Calculated properties

Calculations on the point defect Lu_Y in Ga2Fe2YC (space group P4/mmm) (1-in-4 replacement) with OFR2 (remark: doubtful: it includes the strain energy of another functional's geometry) yield a substitution energy E_sub of 0.2 eV.
Calculations on the point defect Ta_Hf in Cu4IrHf (space group F-43m) (1-in-4 replacement) with r²SCAN+SOC yield a substitution energy E_sub of 0.7 eV.
Calculations on the point defect Bi_Te (site 3 of 3) in Zn3CdSeTe3 (space group R3m) (1-in-12 replacement) with SevenNet-0 (machine-learned potential) yield a substitution energy E_sub of 1.2 eV.
With r²SCAN+rVV10, we obtain for the point defect Ru_Co (next to 4 B, 2 Co and 9 Ni) in Ni3Co4FeB4 (space group Amm2) (1-in-12 replacement) (remark: doubtful: it includes the strain energy of another functional's geometry) a substitution energy E_sub of 0.5 eV.
Calculations on the point defect La_Y (next to 2 Al, 10 Y and 1 Zn) in Al2ZnY8 (space group P-1) (1-in-24 replacement) with DFT (PBEsol) yield a substitution energy E_sub of 0.1 eV.
Calculations on the point defect Mg_Ta (site 3 of 3) in 4Ha-tantalum diselenide (1-in-16 replacement) with r²SCAN+D3(BJ)-ATM+SOC (remark: doubtful: it includes the strain energy of another functional's geometry) yield a substitution energy E_sub of 1.4 eV.
Calculations on the point defect Ti_Zr in fcc zirconium (1-in-27 replacement) with AM05 (remark: doubtful: it includes the strain energy of another functional's geometry) yield a substitution energy E_sub of 0.2 eV.
With rVV10, we obtain for the point defect Zn_Si in NbSiSe (space group P4/nmm) (1-in-8 replacement) a substitution energy E_sub of 0.6 eV.
With DFT (PBEsol), we obtain for the point defect Co_Sb in famatinite (Cu3SbS4) (1-in-4 replacement) a substitution energy E_sub of -0.2 eV.
With SevenNet-l3i5 (machine-learned potential), we obtain for the point defect Sb_Fe in FeLa2BaS5 (space group I4/mcm) (1-in-4 replacement) a substitution energy E_sub of 1.9 eV.
Calculations on the point defect Fe_Cu (next to 6 Ag and 6 Cu) in Cu3Ag2 (space group P42/m) (1-in-18 replacement) with DFT-LDA (remark: doubtful: it includes the strain energy of another functional's geometry) yield a substitution energy E_sub of 1.0 eV.
With MACE-MPA-0 (machine-learned potential), we obtain for Rh substituting for Si in Ta2Si (space group I4/mcm) (1 in 8) a substitution energy E_sub of 0.6 eV.
Calculations on the point defect Mn_Ti in Rh5Ti (space group Cmmm) (1-in-6 replacement) with r²SCAN+rVV10 yield a substitution energy E_sub of 1.8 eV.
With r²SCAN+SOC, we obtain for the point defect I_Te (site 2 of 2) in Nb2Te (space group C2/m) (1-in-12 replacement) (remark: doubtful: it includes the strain energy of another functional's geometry) a substitution energy E_sub of 1.1 eV.
With DFT (PBEsol), we obtain for F substituting for O (next to 1 Co and 1 Mn) in Sr2LaCoMnO7 (space group I4mm) (1 in 28) a substitution energy E_sub of -1.4 eV.
Calculations on the point defect As_O (site 3 of 3) in RuLaBa2O6 (space group P-1) (1-in-18 replacement) with r2SCAN meta-GGA (remark: not the ground state) yield a substitution energy E_sub of 5.6 eV.